DFT results

Formula & Symmetry & Case & Theory & Average nearest-neighbor distance around W (CN = 8) [Å] \\
\hline
Ta4VW & Pmmm & 2 + 2 superlattice & DFT (r2SCAN) & 2.783 \\
Ta2Mo3W3 & Pmmn & 2 + 2 superlattice & DFT (r2SCAN) & 2.764 \\